Q: What does r2SCAN give for an O atom (bonded to 3 In and 1 Ga; 2.57 Å from the defect) at an O vacancy holding one H (charge +1; as H on metal; the missing O was bonded to 2 In and 2 Ga; nearest metals Ga at 2.0 Å, In at 2.0 Å, In at 2.2 Å, Ga at 2.5 Å and Ga at 3.7 Å) in a-InGaO (In:Ga = 2:1) (remark: not checked against measurements; a learned potential made the glass; without the cell's charged background, about 0.2 eV higher per unit of positive charge; with the core hole its sign may differ)?
A: The initial-state O 1s core-level binding energy shift relative to the O average in the defect-free film is 0.31 eV and the initial-state O 1s core-level shift (CLS) from the same atom's binding energy in the pristine structure is 0.24 eV.

Task: estimate the DD-r²SCAN result for the C-Mg pair (C(O)–Mg(Hf)) in ZrHfO4 [Pc] (atomically ordered alloy, global-minimum geometry for each charge state q) (remark: not checked against measurements).
Answer: (2+/1−) thermodynamic transition level above the valence band edge 3.98 eV, dε(+2/-1)/dP, referenced to the VBM 4 meV/GPa and ∂(E_CBM − ε(+2/-1))/∂P 10 meV/GPa

Task: estimate the r²SCAN+rVV10 result for the band of the antisymmetric C-H stretch of CH3 bonded to N (the 2nd highest in wavenumber of 3 such; 7 modes per cell) at the reacting site after the step Ta(NMe2)5 → Ta(NMe2)4* + NMe2* on Ru(0001) (clean) (simulation cell of 1.0 nm²) (remark: not checked against measurements; the product may have lower forms).
Answer: IR intensity per cell from the dynamic dipole normal to the surface 30 km/mol

Task: estimate the r²SCAN+rVV10//rev-vdW-DF2 result for H atom on hexafluoroacetylacetonate-precovered Rh(111), 1.3 hfac per nm² (1.57 nm² cell, hfac: hexafluoroacetylacetonate) (remark: the same calculation in rev-vdW-DF2 missed its lab check on clean surfaces; the slab's lower magnetic state isn't used; the clean surface's cell may differ in width).
Answer: change in E_ads with respect to the pristine surface (positive = less strongly bound) 0.03 eV

Task: estimate the r²SCAN+rVV10 result for the band of the antisymmetric stretch of H bonded to Ge and Si (one mode per cell) at the reacting site after the step Ge2H6(g) → Ge2H5* + H* (at neighbouring atoms of two dimers in one row (bare Si and bare Ge)) on clean Si(001)-(2×1) surface (simulation cell of 2.4 nm²) (remark: not checked against measurements; the product may have lower forms).
Answer: IR intensity per cell from the dynamic dipole normal to the surface 200 km/mol

Q: What does r²SCAN on HSE06 geometries give for the P-Y pair (P(Si)–Y(Zr)) in zircon-type ZrSiO4 (charge +1, spin 1/2, about Cs symmetry, nucleus: P with 4 O at 1.53 to 1.54 Å, part of the defect, 5.29 Å from the atom with the most spin) (remark: the isotropic part lacks core polarization)?
A: The ³¹P Fermi contact hyperfine constant is -0.17 MHz and the ³¹P anisotropic hyperfine coupling constant b (A∥ = a + 2b) is 0.11 MHz.

Task: estimate the r2SCAN result for Al-site Si (Si(Al)) in Al3Ni2 [P-3m1] (lowest-energy inequivalent site) (remark: not checked against measurements).
Answer: Si impurity formation energy, referenced to bulk Si and bulk Al 0.08 eV

Q: What does PBEsol on HSE06 geometries give for K on Al's site in wurtzite AlN [P63mc] (charge -1, spin 1/2, about Cs symmetry, nucleus: K with 5 N at 2.29 to 3.10 Å, part of the defect, 2.29 Å from the atom with the most spin) (remark: the isotropic part lacks core polarization)?
A: The ³⁹K isotropic hyperfine parameter a is -2.67 MHz and the b for ³⁹K (A∥ = a + 2b) is 8.20 MHz.